the reactant complex of the gas-phase protolysis HfF4 + CH3C(O)OH → Hf(CH3C(O)O)F3 + HF, singlet by ωB97M-V//ωB97X-D3(BJ) (remark: not checked against measurements) → 298 K enthalpy referenced to the isolated reactants -108.2 kJ mol⁻¹
ReF6···SiCl3 pre-reaction complex for gas-phase abstraction leading to ReF5 + SiCl3F, multiplicity = 3 by PW6B95-D3(BJ)//ωB97X-D3(BJ) (remark: not checked against measurements; strong spin-orbit coupling is left out) → 298 K enthalpy referenced to the isolated reactants -9.9 kJ mol⁻¹
the reactant complex of the gas-phase abstraction Mo((CH3)3CN)2(N(CH3)2)2 + CH3 → Mo((CH3)3CN)2(CH3NCH2)(N(CH3)2) + CH4, doublet by ωB97M-V//ωB97X-D3(BJ) (remark: not checked against measurements) → 298 K enthalpy referenced to the isolated reactants -9.3 kJ mol⁻¹
product complex for the gas-phase ligand-exchange reaction RuH(O)F3 + SiH4 → RuH2(O)F2 + SiH3F, S = 0 by r2SCAN-D4//ωB97X-D3(BJ) (remark: not checked against measurements; a species has a lower, rearranged form) → 298 K enthalpy referenced to the isolated reactants -155.5 kJ mol⁻¹